{"formula": "Ni2PdPt3Sb6", "sg": "R-3", "xc": "OFR2", "formation energy [eV atom⁻¹]": -0.38}
{"formula": "ZnCd3O4", "sg": "Pmmm", "xc": "r²SCAN", "formation energy [eV atom⁻¹]": -1.28}
{"formula": "Cs₂RbBi₃Te₂SSe₃", "sg": "P1, No. 1", "xc": "r2SCAN+D3(BJ)-ATM", "remark": "doubtful: it includes the strain energy of another functional's geometry", "formation energy [eV atom⁻¹]": -0.85}
{"formula": "Cd₂Pb₂ZnSe₅", "sg": "R3m, No. 160", "xc": "PBEsol", "formation energy [eV atom⁻¹]": -0.44}
{"formula": "Ti2CuB2", "sg": "Cmmm", "xc": "LDA", "remark": "doubtful: it includes the strain energy of another functional's geometry", "formation energy [eV atom⁻¹]": -0.70}
{"formula": "MgCdSeS", "sg": "I41md", "xc": "r²SCAN", "formation energy [eV atom⁻¹]": -1.11}
{"formula": "MgCuAl", "sg": "I4mm, No. 107", "xc": "HSE06", "formation energy [eV atom⁻¹]": -0.09}
{"formula": "LaRuGe3", "sg": "I4mm", "xc": "PET-OMat-S (machine-learned potential)", "formation energy [eV atom⁻¹]": -0.62}
{"formula": "Fe₂Co₃Ge", "sg": "P3̄m1, No. 164", "xc": "vdW-DF-cx", "remark": "doubtful: it includes the strain energy of another functional's geometry", "formation energy [eV atom⁻¹]": -0.10}
{"formula": "SnB₂O₃F₂", "sg": "P31m, No. 157", "xc": "HSE06", "remark": "doubtful: it includes the strain energy of another functional's geometry", "formation energy [eV atom⁻¹]": -2.45}
{"formula": "Ta₂FeCoNi₄", "sg": "Cmmm, No. 65", "xc": "HSE06", "remark": "doubtful: the cell isn't fully relaxed", "formation energy [eV atom⁻¹]": -0.18}
{"formula": "Zr₂AgSi", "sg": "P4/mmm, No. 123", "xc": "r2SCAN+rVV10", "formation energy [eV atom⁻¹]": -0.33}
{"formula": "CuAsS₂", "sg": "Pnma, No. 62", "xc": "r2SCAN+D3(BJ)", "remark": "doubtful: it includes the strain energy of another functional's geometry", "formation energy [eV atom⁻¹]": -0.28}
{"formula": "Al₂NP", "sg": "R3m, No. 160", "xc": "LDA", "formation energy [eV atom⁻¹]": -0.86}
{"formula": "HfAuGa", "sg": "F4̄3m, No. 216", "xc": "PBEsol", "formation energy [eV atom⁻¹]": -0.53}
{"formula": "TaRh₂Zn", "sg": "P4/mmm, No. 123", "xc": "PET-MAD-S 1.6 (machine-learned potential)", "formation energy [eV atom⁻¹]": -0.58}